1. WAs2O7 (C2): r2SCAN+U formation energy -1.61 eV atom⁻¹
2. Pt7Cu2 (P-31m), (0001) surface: r2SCAN surface energy per unit area 1.30 J/m^2
3. ScNdCs2S4 (P2/c), (010) facet: r2SCAN+rVV10 surface energy per unit area 0.51 J/m^2
4. Ga3BN4 (Cm): HSE06 volume 9.9 Å3/atom
5. Sn3Pb2AuPt4Zr3Sc2Li (I-4m2): r2SCAN+rVV10 net magnetization 0.00 μ_B/atom
6. TiAlRbO4 (P2_1/m): r2SCAN+rVV10 theoretical minimum direct band gap 3.97 eV
7. AuCu3I4 (P-43m), (310) facet: r2SCAN+rVV10 (remark: perhaps lowered by a distortion) surface energy per unit area 0.21 J/m^2
8. ordered BaHf0.5Ti0.5O3 (Fm-3m): DD-r2SCANH with spin-orbit coupling Eg^dir − Eg (DD-r2SCANH) 0.00 eV
9. GaNi4Sb3 (Pmm2): r2SCAN bulk modulus 131 GPa
10. L21 AlHfCu2, (221) facet: r2SCAN surface energy per unit area 2.02 J/m^2
11. MnScP (Pnma): r2SCAN volume 15.3 Å3/atom
12. α-cadmium indium selenide: DD-RSH-CAM with spin-orbit coupling theoretical bandgap energy 2.07 eV; vs experimental value: band gap 1.55 eV (α, indirect, photoconductivity)
13. AlNiCoSi2 (P3m1): r2SCAN volume 12.2 Å3/atom
14. TaZrC2 (Fd-3m): r2SCAN crystal elongation from the Wulff construction 1, flatness of the minimum-surface-energy crystal shape 1, mean specific surface energy of the Wulff polyhedron 1.70 J/m^2, E_form (5 nm NP) -0.707 eV atom⁻¹
15. TcTi (Pm-3m), (110) facet: r2SCAN work function Φ 4.55 eV
16. indium monochloride (InCl) (Cmcm): HSE06+D3 formation energy -0.89 eV atom⁻¹; vs experimental value: InCl (cubic, P213): formation enthalpy -186.2 kJ/mol (298 K)
17. Lu2Ni2O7 (Fd-3m), (211) surface, no spin: r2SCAN surface energy per unit area 1.89 J/m^2
18. Ta6IrLaK6O21 (R-3): r2SCANh theoretical bandgap energy 2.70 eV
19. hafnium(IV) telluride (HfTe2) (P-3c1): r2SCAN+D4 sliding energy barrier 0.20 meV/Å^2, barrier height for layer gliding (at the higher-barrier gap where there are two) 0.20 meV/Å^2
20. NaY4GaS4 (I4/m), (001) surface: PBEsol surface energy per unit area 0.58 J/m^2
21. ZnLa2O4 (I4/mmm): r2SCAN volume 14.7 Å3/atom
22. BeZn2MgS4 (Pc): r2SCAN interband spacing to the next-higher band at the electron band edge 0.62 eV, minimum splitting between the top two valence bands near the VBM 0.00 eV, mh* along the lightest direction 0.72 m_0, largest principal effective mass of holes 1.86 m_0, energy separation between the VBM and the opposite-spin valence band edge 0.00 eV, energy separation between the highest and second-highest valence bands at the VBM k-point 0.06 eV
23. Al3ScCaO7 (P2_1): HSE06 minimum vertical separation between the two lowest conduction bands near the CBM (HSE06, up to 5 eV) 0.68 eV
24. ZrTiSi (I4/mmm): r2SCAN maximum local magnetic moment 0.67 μ_B, μ0M 0.00 T, modulus of the electron spin polarization P(EF) 0.00 %, ferromagnetic stabilization energy relative to the lowest competing magnetic order -10.2 meV per magnetic atom